Calculated properties

At the r2SCAN meta-GGA level, an added Fe atom in a-SiCN:H (H content 39 at.%) (charge +2 e, most stable site in each amorphous cell, cell-averaged) (remark: the glass is a bond-switching model) shows a Bader charge on the Fe atom of 1.20 e and a spin moment of the whole cell (N↑ − N↓) of 4 μB.

At the r2SCAN meta-GGA level, vacancy-mediated migration of iron in Ti2CN (No. 141) (ordered alloy, substitutional on the Ti site, paired with a Ti vacancy) shows a QB(Fe, TS) from Bader charge analysis of 0.97 e, a Fe magnetic moment at the saddle point of 2.68 μB, a transition-state relaxation volume of 4.1 Å³, a shortest Fe–C separation in the transition-state geometry of 1.98 Å, a shortest Fe–N separation in the transition-state geometry of 1.99 Å and a shortest Fe–Ti separation in the transition-state geometry of 2.48 Å.